DFT results

RPBE//rev-vdW-DF2 run on SiH4 adsorbed on Si-terminated HfSi(210) (axes b < c < a) (remark: the same calculation in rev-vdW-DF2 missed its lab check on binding energies) finished: harmonic free energy of adsorption at 10 Pa (200 °C) = 0.60 eV, harmonic free energy of adsorption at 10 Pa (300 °C) = 0.84 eV, harmonic free energy of adsorption at 10 Pa (400 °C) = 1.07 eV
r²SCAN + harmonic transition-state theory run on ditantalum nitride in P-31m, #162, carbon interstitial migration, C replacing N at rest, the N atom expelled, fastest in-plane direction of (001), 1 bar CH4 + 1 bar H2, ideal dilute solution, no compound phase (remark: not checked against measurements; the lowest interstitial has a host atom off its site, which may take a high barrier to reach; in the undisturbed crystal it would dissolve less, bind to vacancies more strongly and perhaps move faster; reaching this path from the most stable site may cost more) finished: log10 of the permeability in atoms/(m s) (100 °C) = -24.5
B2GP-PLYP-D3(BJ)//ωB97X-D3(BJ) run on gas-phase ion-pair formation e⁻ + MnCp(CO)2(OH2) → MnCp(CO)2⁻ + H2O⁺ + e⁻ (remark: not checked against measurements; the double hybrid and the other functionals disagree; spin-contaminated) finished: thermochemical threshold energy at 0 K = 12.75 eV
r²SCAN+rVV10 run on GaInTe3 monolayer, α-In2Se3 structure, tellurium-gallium-tellurium-indium-tellurium from the bottom, polarization-flipped form, relaxed in-plane lattice, relative to polar (tetrahedral site at bottom) (remark: not checked against measurements; the gap closes away from the polar form, so it's sensitive to the k-mesh) finished: energy relative to the polar form = 374.07 meV per 5-atom cell